Calculated properties

When C on O's site next to Cl on O's site in monoclinic ZrO2 in P21/c (charge 0, spin 1/2, on the O site with 4 Zr at a mean 2.21 Å and the O site with 3 Zr at a mean 2.09 Å, about C1 symmetry, nucleus: Zr with 6 O at 2.09 to 2.23 Å, 1 C at 2.27 Å and 1 Cl at 3.24 Å, 2.27 Å from the atom with the most spin) is calculated with HSE (remark: this charge is never the stable one), the ⁹¹Zr quadrupole coupling constant C_Q is 26.7 MHz, the η_EFG is 0.68, the Voronoi spin population of the atom is 0.005 electrons, the s-projected spin magnetization within the atom's PAW sphere is -0.001 electrons and the f-electron spin density integrated over the atomic PAW sphere is 0.001 electrons.